Calculated properties

[TPSS] columbium carbide (NbC) in P6̄m2 (remark: doubtful: it includes the strain energy of another functional's geometry): ΔE_f = -0.27 eV/atom [measured: NbC (Fm-3m): formation enthalpy = -140.45 kJ/mol, or -0.72782 eV/atom (298 K)]
[DFT-PBEsol] ordered Pd₂Ge₀.₇₅Si₀.₂₅ in Pmm2: ΔE_f = -0.47 eV/atom